Computed values

In2MnO6Zn (R3, No. 146) | r2SCAN with spin–orbit coupling | Mn orbital moment for magnetization along the c axis: -0.015 μ_B | manganese orbital moment m_orb for S ∥ a: -0.015 μ_B
AuFePt6 (P4/mmm, No. 123) | r2SCAN with spin–orbit coupling | Fe orbital moment for magnetization along the c axis: 0.079 μ_B | Au orbital moment for magnetization along the c axis: 0.000 μ_B | iron orbital moment m_orb for S ∥ a: 0.068 μ_B | gold orbital moment m_orb for S ∥ a: -0.005 μ_B
Br4FrKMn (P2_1/m, No. 11) | r2SCAN with spin–orbit coupling | orbital magnetic moment of manganese with spins along [1 0 0.52]: 0.015 μ_B | orbital magnetic moment of manganese with spins along the b axis: 0.014 μ_B
Fe3Pt4V2 (C2/m, No. 12) | r2SCAN with spin–orbit coupling | orbital magnetic moment of vanadium with spins along [1 0 0.93]: 0.005 μ_B | orbital magnetic moment of vanadium with spins along the b axis: -0.009 μ_B
CoHfMoTi (F-43m, No. 216) | r2SCAN with spin–orbit coupling | Ti orbital moment for magnetization along [1 −1 1]: -0.016 μ_B | Mo orbital moment for magnetization along [1 −1 1]: 0.003 μ_B | Co orbital moment for magnetization along [1 −1 1]: 0.044 μ_B | Ti orbital moment for magnetization along [110]: -0.006 μ_B | Mo orbital moment for magnetization along [110]: 0.001 μ_B | Co orbital moment for magnetization along [110]: 0.045 μ_B
Ni5Pd2 (Ibam) | r2SCAN with spin–orbit coupling | orbital magnetic moment of palladium with spins along the b axis: 0.027 μ_B
CrFr2H6K (Fm-3m, No. 225) | r2SCAN with spin–orbit coupling | Cr orbital moment for magnetization along [1 1 −1]: -0.028 μ_B | Cr orbital moment for magnetization along [1 −1 0]: -0.027 μ_B
FeMoNiPt (I-4m2, No. 119) | r2SCAN with spin–orbit coupling | Ni orbital moment for magnetization along [110]: 0.002 μ_B | Pt orbital moment for magnetization along [110]: 0.006 μ_B
CrBr3 (chromic bromide) (R-3, No. 148) | r2SCAN with spin–orbit coupling | Cr orbital moment for magnetization along the c axis: 0.016 μ_B
Co2FeGe (P4/mmm, No. 123) | r2SCAN with spin–orbit coupling | Fe orbital moment for magnetization along the c axis: 0.049 μ_B | iron orbital moment m_orb for S ∥ a: 0.052 μ_B
rutile manganous fluoride (P4_2/mnm, No. 136) | r2SCAN with spin–orbit coupling | Mn orbital moment for magnetization along the c axis: 0.002 μ_B | manganese orbital moment m_orb for S ∥ a: 0.002 μ_B
CoNi5Pt6 (Immm, No. 71) | r2SCAN with spin–orbit coupling | orbital magnetic moment of cobalt with spins along the b axis: 0.071 μ_B | Co orbital moment for magnetization along the c axis: 0.078 μ_B
MnNi5 (Cm, No. 8) | r2SCAN with spin–orbit coupling | orbital magnetic moment of manganese with spins along [−0.32 0 1]: 0.015 μ_B | orbital magnetic moment of manganese with spins along the b axis: 0.019 μ_B
FeNi5 (Cmmm, No. 65) | r2SCAN with spin–orbit coupling | Fe orbital moment for magnetization along the c axis: 0.051 μ_B | iron orbital moment m_orb for S ∥ a: 0.052 μ_B
AgCrZrS4 (Cm) | r2SCAN with spin–orbit coupling | chromium orbital moment m_orb for S ∥ a: -0.020 μ_B | orbital magnetic moment of chromium with spins along the b axis: -0.018 μ_B
MnCoSi2 (P21) | r2SCAN with spin–orbit coupling | orbital magnetic moment of manganese with spins along [1 0 0.83]: 0.029 μ_B | orbital magnetic moment of cobalt with spins along [1 0 0.83]: 0.022 μ_B | orbital magnetic moment of manganese with spins along the b axis: 0.017 μ_B
CoHf2Rh (P4/mmm, No. 123) | r2SCAN with spin–orbit coupling | rhodium orbital moment m_orb for S ∥ a: 0.014 μ_B
RhCu (R-3m) | r2SCAN with spin–orbit coupling | Rh orbital moment for magnetization along the c axis: 0.019 μ_B | rhodium orbital moment m_orb for S ∥ a: 0.051 μ_B
CrMn4S8 (R-3m, No. 166) | r2SCAN with spin–orbit coupling | Cr orbital moment for magnetization along the c axis: -0.019 μ_B | chromium orbital moment m_orb for S ∥ a: -0.017 μ_B
CoNi2Sc8 (C2/m, No. 12) | r2SCAN with spin–orbit coupling | orbital magnetic moment of cobalt with spins along the b axis: 0.044 μ_B | orbital magnetic moment of nickel with spins along the b axis: 0.002 μ_B | orbital magnetic moment of cobalt with spins along [−0.35 0 1]: 0.041 μ_B | orbital magnetic moment of nickel with spins along [−0.35 0 1]: 0.000 μ_B
Fe3Mg2P (R-3m, No. 166) | r2SCAN with spin–orbit coupling | Fe orbital moment for magnetization along the c axis: 0.055 μ_B | iron orbital moment m_orb for S ∥ a: 0.055 μ_B
Cr2Mo2V3 (C2/m, No. 12) | r2SCAN with spin–orbit coupling | orbital magnetic moment of chromium with spins along the b axis: -0.012 μ_B | orbital magnetic moment of molybdenum with spins along [−0.68 0 1]: -0.004 μ_B | orbital magnetic moment of chromium with spins along [−0.68 0 1]: -0.012 μ_B
CrHf2Si2 (C2/m, No. 12) | r2SCAN with spin–orbit coupling | orbital magnetic moment of chromium with spins along [0.87 0 1]: -0.036 μ_B
Cu4NiSe4 (I-42m, No. 121) | r2SCAN with spin–orbit coupling | orbital magnetic moment of nickel with spins along [0 −0.10 1]: 0.103 μ_B
Hf3Mn4P4 (Immm, No. 71) | r2SCAN with spin–orbit coupling | manganese orbital moment m_orb for S ∥ a: 0.040 μ_B | orbital magnetic moment of manganese with spins along the b axis: 0.053 μ_B
FeSn3V12 (Pmmm, No. 47) | r2SCAN with spin–orbit coupling | orbital magnetic moment of iron with spins along the b axis: 0.041 μ_B | iron orbital moment m_orb for S ∥ a: 0.036 μ_B
CoTiV (Cmcm, No. 63) | r2SCAN with spin–orbit coupling | orbital magnetic moment of titanium with spins along the b axis: -0.013 μ_B | titanium orbital moment m_orb for S ∥ a: -0.010 μ_B
Fe2InSc (Pmma, No. 51) | r2SCAN with spin–orbit coupling | In orbital moment for magnetization along the c axis: 0.002 μ_B | indium orbital moment m_orb for S ∥ a: -0.001 μ_B
Pd4Pt (R-3m) | r2SCAN with spin–orbit coupling | Pt orbital moment for magnetization along the c axis: 0.080 μ_B | platinum orbital moment m_orb for S ∥ a: 0.131 μ_B
Ag2FeInO4 (P-3m1, No. 164) | r2SCAN with spin–orbit coupling | orbital magnetic moment of iron with spins along [0.09 0.17 1]: 0.021 μ_B | orbital magnetic moment of iron with spins along [0.50 1 −0.01]: 0.016 μ_B
Co5Ga7La (Imm2, No. 44) | r2SCAN with spin–orbit coupling | orbital magnetic moment of lanthanum with spins along the b axis: -0.010 μ_B | La orbital moment for magnetization along the c axis: -0.006 μ_B
MnO8Sr4Ti (Cmmm, No. 65) | r2SCAN with spin–orbit coupling | orbital magnetic moment of manganese with spins along [0.22 1 0]: -0.015 μ_B | Mn orbital moment for magnetization along the c axis: -0.013 μ_B